Computed values

Formula & Case & Theory & Remark & C 1s core-level binding energy (CLBE, from the surface's pre-adsorption vacuum level, aligned to one measured peak) [eV] \\
\hline
α-cristobalite SiO2(101) slab with single (Q3) silanols at a coverage of 4.9 nm⁻² & C atom (in C6H18HfN3; bonded to 3 H and N; one of 6 alike) of the adsorbed product of the step O-H* + HfCp(NMe2)3 → O-Hf(NMe2)3* + CpH, adsorption density 0.61 nm⁻² & HSE06 ΔSCF on r²SCAN+rVV10 geometries & its lab check passed, but had no case like this; the product may have lower forms & 290.81 \\